First-principles data

CaNi₂F₆ (space group P-31m, no. 162); r²SCAN+U; rms atomic displacement of calcium per Cartesian direction at 298 K 0.087 Å; rms atomic displacement of nickel per Cartesian direction at 298 K 0.084 Å; rms atomic displacement of fluorine per Cartesian direction at 298 K 0.108 Å
AgMnV₂O₇ (space group C2, no. 5); r²SCAN+U and HSE06; highest polar longitudinal optical phonon frequency 973 cm-1
LiYSiO₄ (space group P2₁/c, no. 14); r²SCAN; rms displacement u_rms of Si along [100] at T = 298 K 0.060 Å; RMS atomic displacement (Si, b axis, 298 K) 0.069 Å; root-mean-square displacement of silicon along the c axis at 298 K 0.063 Å; rms displacement u_rms of O along [100] at T = 298 K 0.080 Å; RMS atomic displacement (O, b axis, 298 K) 0.080 Å; root-mean-square displacement of oxygen along the c axis at 298 K 0.082 Å
CuAl2-type AgIn₂; r²SCAN; ħω_p 8.2 eV; r.m.s. band velocity at the Fermi level 1.25 ×10⁶ m/s; logarithmic average phonon frequency ω_log 6.9 meV; Allen–Dynes root-mean-square phonon frequency ω_2 8.6 meV; λ⟨ω²⟩ 59 meV²; phonon energy at which the cumulative electron-phonon coupling λ(ω) reaches half its total 6.4 meV
Zr(AsO₄)F (space group C2/m, no. 12); r²SCAN; Fröhlich electron-phonon coupling parameter for holes 8.91; mean longitudinal optical phonon energy 69 meV
Rh₆Sn₅B₂ (space group P-62m, no. 189), free holes; HSE06 + SOC; thermopower S with 1e+18 carriers/cm³ at 600 K 6 μV K⁻¹; thermopower S with 1e+19 carriers/cm³ at 600 K 6 μV K⁻¹; thermopower S with 1e+20 carriers/cm³ at 600 K 6 μV K⁻¹; thermopower S with 1e+21 carriers/cm³ at 600 K 8 μV K⁻¹
CaAg₂GeF₈ (space group P2/m, no. 10); r²SCAN (remark: has imaginary modes; without LO-TO splitting); maximum zone-center phonon frequency (no LO-TO splitting) 614 cm-1
Cs₂Se₃ (space group Cmc2₁, no. 36); r²SCAN+rVV10 (remark: without LO-TO splitting); maximum zone-center phonon frequency (no LO-TO splitting) 252 cm-1
ordered Ba₀.₅Ca₀.₅Te (space group R-3m, no. 166), 300 K; r²SCAN+rVV10; force from third-order IFCs as % of that from second-order IFCs at classical thermal displacements 20; percent of heat-carrying phonon scattering due to four-phonon processes 11; percentage of lattice thermal conductivity from wave-like tunnelling 2
Sr₂As (space group I4/mmm, no. 139); r²SCAN+rVV10; average phonon frequency of the Sr atoms 97 cm-1; average phonon frequency of the As atoms 109 cm-1
Ba₂YInSe₅ (space group Cmc2₁, no. 36); r²SCAN+rVV10 and r²SCAN; longitudinal e_max 0.21 C m⁻²; maximum longitudinal piezoelectric strain constant 4.5 pC/N; maximum shear piezoelectric charge constant 7.1 pC/N; magnitude of the piezoelectric charge constant under hydrostatic pressure 3.7 pC/N; piezoelectric voltage constant g_33 maximized over crystal orientation 38.7 mV m/N; largest squared electromechanical coupling coefficient for thickness vibration 0.6 %
CaAl₁₂O₁₉ (space group P6₃/mmc, no. 194), O 1s core-level photoemission; HSE06; binding energy below the valence band edge 527.90 eV